When the H3PO4-aided reaction of Si(NH2)2F-NH2 (SiN cluster model) with liquid water to break the Si-N bond (explicit solvation by 3 further H2O, 1 mol dm⁻³ etchant, by an associative mechanism) is calculated with ωB97M-V/SMD//B3LYP-D4 (remark: this method missed its lab check; ωB97M-V's Si-N barriers are far below those from measured etch rates), the Gibbs free energy of activation ΔG‡ at 25 °C for the greatest climb from the reactants or any previously reached minimum (whether or not on the path) is 99.4 kJ mol⁻¹ and the decadic logarithm of the Eyring–Polanyi rate per bond in s⁻¹ at 25 °C with etchant at 1 mol dm⁻³ is -4.6.
When NH3-promoted Si–O hydrolysis in water of Si(CH3)3-OSiH3 (a cluster model of low-k organosilicate glass) (3 additional explicit water molecules, 1 M etchant, associative pathway, not the lowest path found) is calculated with PBE0-D3(BJ)/SMD//B3LYP-D4 (remark: this method missed its lab check), the effective activation Gibbs energy at 25 °C (maximum rise above the lowest preceding minimum, reactants included) is 97.0 kJ mol⁻¹.
We ran ωB97M-V/SMD//B3LYP-D4 on cleavage of the Si–O bond in Si(CH3)2(OH)-OSiH3, a molecular model of low-k organosilicate glass, by the HF2⁻ ion in water (explicit solvation by 3 further H2O, 1 mol dm⁻³ etchant, by an associative mechanism) (remark: this method missed its lab check) and found that its effective activation Gibbs energy at 25 °C (maximum rise above the lowest preceding minimum, reactants included) is 70.0 kJ mol⁻¹, its decadic logarithm of the Eyring–Polanyi rate per bond in s⁻¹ at 25 °C with etchant at 1 mol dm⁻³ is 0.5 and its Eyring log(k2/M⁻¹ s⁻¹) per bond at 25 °C and infinite dilution is 0.5.
When the cleavage of the Si–H bond in the Si(GeH3)(SiH3)2–H cluster model of SiGe by OH⁻ in aqueous solution (3 additional explicit water molecules, 1 M etchant, associative pathway, not the lowest path found) is calculated with ωB97M-V/SMD//B3LYP-D4 (remark: this method missed its lab check), the effective activation Gibbs energy at 25 °C (maximum rise above the lowest preceding minimum, reactants included) is 80.1 kJ mol⁻¹.
We ran DLPNO-CCSD(T)/CBS//B3LYP-D4 plus ωB97M-V/SMD solvation on HF-mediated B–O bond cleavage of [BF3-OH]⁻ in water (3 additional explicit water molecules, 1 M etchant, direct pathway without adduct formation) (remark: this method missed its lab check) and found that its effective activation Gibbs energy at 25 °C (maximum rise above the lowest preceding minimum, reactants included) is 107.0 kJ mol⁻¹ and its decadic logarithm of the Eyring–Polanyi rate per bond in s⁻¹ at 25 °C with etchant at 1 mol dm⁻³ is -5.9.
When Si-O bond breaking by OH⁻(aq) in SiO2 modeled as a Si(OSiH3)F2-OSiH3 cluster (explicit solvation by 3 further H2O, 1 mol dm⁻³ etchant, by an associative mechanism) is calculated with PBE0-D3(BJ)/SMD//B3LYP-D4 (remark: this method missed its lab check), the effective activation Gibbs energy at 25 °C (maximum rise above the lowest preceding minimum, reactants included) is 61.7 kJ mol⁻¹ and the decadic logarithm of the Eyring–Polanyi rate per bond in s⁻¹ at 25 °C with etchant at 1 mol dm⁻³ is 2.0.
We ran LC-ωPBE-D3(BJ)/SMD//B3LYP-D4 on HO2⁻-induced Ti–O scission in Ti(OH)3-OTi(OH)3 (a cluster mimicking TiO2) in aqueous medium via a pathway that preserves the reagent's O–O bond (3 additional explicit water molecules, 1 M etchant, pathway in which the metal first binds the incoming group) (remark: this method missed its lab check; the metal has fewer neighbors than in many solids, so may react far more easily than its film; the metal may hold too few waters; ωB97M-V's barriers on metals are below measured ones; forms with a further bridge, which can be much lower, were left out) and found that its effective activation Gibbs energy at 25 °C (maximum rise above the lowest preceding minimum, reactants included) is 43.1 kJ mol⁻¹ and its decadic logarithm of the Eyring–Polanyi rate per bond in s⁻¹ at 25 °C with etchant at 1 mol dm⁻³ is 5.2.
When the aqueous cleavage of the Si-O bond of Si(OH)2-O in the ring Si(OH)2O(Si(OH)2O)2 (a cluster model of strained SiO2) by OH⁻ (3 additional explicit water molecules, 1 M etchant, associative pathway, not the lowest path found) is calculated with PBE0-D3(BJ)/SMD//B3LYP-D4 (remark: this method missed its lab check), the effective activation Gibbs energy at 25 °C (maximum rise above the lowest preceding minimum, reactants included) is 62.7 kJ mol⁻¹.
We ran LC-ωPBE-D3(BJ)/SMD//B3LYP-D4 on the aqueous oxidation of the Si-H bond of Si(NH2)3-H (a cluster model of hydrogen-rich nitride or polysilazane) by HO2⁻ (3 further explicit waters, etchant at 1 mol/L, multistep oxidation) (remark: this method missed its lab check) and found that its effective activation Gibbs energy at 25 °C (maximum rise above the lowest preceding minimum, reactants included) is 89.1 kJ mol⁻¹ and its decadic logarithm of the Eyring–Polanyi rate per bond in s⁻¹ at 25 °C with etchant at 1 mol dm⁻³ is -2.8.
When the aqueous cleavage of the Si-O bond of Si(OSiH3)2(OH)-OSiH3 (a cluster model of SiO2) by water (helped by ethylenediamine) (3 further explicit waters, etchant at 1 mol/L, an alternative to the lowest path found, associative path) is calculated with LC-ωPBE-D3(BJ)/SMD//B3LYP-D4 (remark: this method missed its lab check), the effective activation Gibbs energy at 25 °C (maximum rise above the lowest preceding minimum, reactants included) is 52.4 kJ mol⁻¹.
We ran LC-ωPBE-D3(BJ)/SMD//B3LYP-D4 on the H3PO4-aided reaction of Si(NH2)3-NHSi(OH)3 (SiN cluster model) with liquid water to break the Si-N bond (explicit solvation by 3 further H2O, 1 mol dm⁻³ etchant, by an associative mechanism) (remark: this method missed its lab check; probably overstates the barrier, as another protonated group would leave first; another path, with a much lower barrier, may be taken instead; ωB97M-V's Si-N barriers are far below those from measured etch rates) and found that its Gibbs free energy of activation ΔG‡ at 25 °C for the greatest climb from the reactants or any previously reached minimum (whether or not on the path) is 99.3 kJ mol⁻¹ and its decadic logarithm of the Eyring–Polanyi rate per bond in s⁻¹ at 25 °C with etchant at 1 mol dm⁻³ is -4.6.
When the oxidation of the Ge-Si bond in the SiGe cluster model Ge(OH)3-SiH3 by aqueous peracetic acid (with 3 extra explicit solvent waters and 1 molar etchant, an alternative (concerted oxidation) to the lowest-lying pathway found) is calculated with ωB97M-V/SMD//B3LYP-D4 (remark: this method missed its lab check; ωB97M-V's barriers for Ge and SiGe are far above those from measured etch rates), the effective activation Gibbs energy at 25 °C (maximum rise above the lowest preceding minimum, reactants included) is 83.4 kJ mol⁻¹.
We ran LC-ωPBE-D3(BJ)/SMD//B3LYP-D4 on aqueous Al-N scission with the HF/H3O⁺ pair as the etchant (Al(OH)2(H2O)-NHAl(OH)2(H2O) cluster for AlN) (1 M pre-complexed etchant, +3 explicit H2O, new metal-ligand bond forms first) (remark: this method missed its lab check; the metal has fewer neighbors than in many solids, so may react far more easily than its film; the metal may hold too few waters; ωB97M-V's barriers on metals are below measured ones; forms with a further bridge, which can be much lower, were left out) and found that its effective activation Gibbs energy at 25 °C (maximum rise above the lowest preceding minimum, reactants included) is 80.8 kJ mol⁻¹ and its log10 of the reaction rate per bond in 1/s from the Eyring equation at 25 °C with the preassociated etchant complex at 1 M is -1.4.
When the Si–H oxidation reaction between Si(OH)2F-H and CH3C(O)OOH in water (+3 explicit H₂O, c(etchant) = 1 mol/L, stepwise oxidation, alternative to the most favorable path found) is calculated with ωB97M-V/C-PCM//B3LYP-D4 (remark: this method missed its lab check; probably too high, as this functional overestimates saddles with a long O-O bond), the effective activation Gibbs energy at 25 °C (maximum rise above the lowest preceding minimum, reactants included) is 107.9 kJ mol⁻¹.
We ran PBE0-D3(BJ)/SMD//B3LYP-D4 on Ge–Sn hydrolysis (cluster: GeF3-SnH3, model for: GeSn, reagent and solvent: water) (extra explicit H2O: 3, medium: pure water, mechanism: associative) (remark: this method missed its lab check) and found that its effective activation Gibbs energy at 25 °C (maximum rise above the lowest preceding minimum, reactants included) is 162.8 kJ mol⁻¹ and its per-bond log10 TST rate (rate in s⁻¹) in water alone at T = 25 °C is -15.7.
When the SiH(GeH3)2-SiH3/HF2⁻ etch reaction (SiGe cluster model, Si-Si bond breaking, aqueous) (3 additional explicit H₂O, etchant at 1 mol L⁻¹, alternative pathway (direct, no adduct) rather than the lowest found) is calculated with ωB97M-V/SMD//B3LYP-D4 (remark: this method missed its lab check), the effective activation Gibbs energy at 25 °C (maximum rise above the lowest preceding minimum, reactants included) is 114.6 kJ mol⁻¹.